Calculated properties

Compound & Case & Method & Remark & Barrier height ΔE‡ above the adsorbed pre-reaction complex [eV] & TS energy relative to isolated reactants [eV] & ΔE‡_rev [eV] & Overall reaction barrier, taken as the greatest climb from any state to one after it [eV] \\
\hline
a-SiO2 surface with OH coverage of 4.1 nm⁻² & etch step (*O)3SiF + Cl2(g) → (*O)2SiClF + *OCl (Cl2 breaking the Si-O back bond), Si site with initial bond lengths Si-F 1.58 Å and Si-O 1.60, 1.61, 1.63 Å, breaking the 1.63 Å bond, 1.45 nm² cell & HSE06-D3(BJ)//r2SCAN+rVV10 with a CCSD(T) cluster correction & r2SCAN+rVV10 missed its lab check on barriers; a lower path may exist; one patch of a glass that a learned potential made; one site of one small amorphous model; the reference surface relaxed to a lower form; the surface is metastable, as it has a lower form & 3.85 & 3.41 & 2.69 & 3.85 \\